DFT results

Within r2SCAN-L, In2NSb (Pmc21) is found to have a formation enthalpy of 0.06 eV atom⁻¹. Within r2SCAN+D3(BJ), KZrPO5 (C2/c) (remark: doubtful: it includes the strain energy of another functional's geometry) is found to have a formation enthalpy of -2.97 eV atom⁻¹. Ag2TeBr4I2 (I4/m) was studied in MACE-MPA-0 (machine-learned potential), where its formation enthalpy equals -0.41 eV atom⁻¹. Within SCAN, ordered Mg0.4Cd0.2Zn0.4S (R3m) (remark: doubtful: it includes the strain energy of another functional's geometry) is found to have a formation enthalpy of -1.18 eV atom⁻¹. Within DFT-HSE06, CoAl (P4/mmm) (remark: doubtful: it includes the strain energy of another functional's geometry) is found to have a formation enthalpy of -0.46 eV atom⁻¹. Measurements on CoAl (CsCl type, Pm-3m) find a formation enthalpy of -26.4 kcal/mol. Mg5HgSe4Te2 (P3m1) was studied in SevenNet-0 (machine-learned potential), where its formation enthalpy equals -0.95 eV atom⁻¹. Within DFT (LDA), Hf2MoNi (P4/mmm) is found to have a formation enthalpy of -0.30 eV atom⁻¹. Ta2MoLi (P4/mmm) was studied in DFT-PBEsol, where its formation enthalpy equals 0.24 eV atom⁻¹. Ti3ZnGa3Ge2 (P-62m) was studied in DFT-PBEsol, where its formation enthalpy equals -0.32 eV atom⁻¹. ordered SrSe0.4S0.4Te0.2 (Cm) was studied in DFT-PBEsol, where its formation enthalpy equals -2.03 eV atom⁻¹. Within RPA@r2SCAN, CdCu (P4/mmm) is found to have a formation enthalpy of -0.01 eV atom⁻¹. Sn6S2SeTe3 (C2/m) was studied in DFT-r2SCAN, where its formation enthalpy equals -0.31 eV atom⁻¹. ordered BiClI1.5Br0.5 (P1) was studied in HSE06+D3(BJ), where its formation enthalpy equals -0.93 eV atom⁻¹. ZrZn6 (Fm-3m) was studied in MACE-MPA-0 (machine-learned potential), where its formation enthalpy equals 0.00 eV atom⁻¹. Within DFT-PBEsol, magnesium tin nitride (Cm) is found to have a formation enthalpy of -0.38 eV atom⁻¹. Within DFT-r2SCAN, LuScAu2O6 (P2/m) is found to have a formation enthalpy of -1.95 eV atom⁻¹. Within DFT-PBEsol, ScAgHfS4 (Imma) is found to have a formation enthalpy of -1.44 eV atom⁻¹. Sn3S5Se (P31m) was studied in HSE06+D3(BJ), where its formation enthalpy equals -0.59 eV atom⁻¹. Within DFT-HSE06, ordered In0.25Ga0.75As0.25Sb0.75 (R3m) is found to have a formation enthalpy of -0.24 eV atom⁻¹. Within DFT-HSE06, tetragonal YNbO4 (I41/a) is found to have a formation enthalpy of -3.31 eV atom⁻¹. MoWO5 (Amm2) was studied in DFT-r2SCAN, where its formation enthalpy equals -2.14 eV atom⁻¹. Ba4BiTe2Br (I4/mmm) was studied in r2SCAN+D4+SOC, where its formation enthalpy equals -1.95 eV atom⁻¹. Within DFT (LDA), LaCoC2 (Amm2) (remark: doubtful: it includes the strain energy of another functional's geometry) is found to have a formation enthalpy of -0.31 eV atom⁻¹. Pt5InP (P4/mmm) was studied in WC (remark: doubtful: it includes the strain energy of another functional's geometry), where its formation enthalpy equals -0.46 eV atom⁻¹.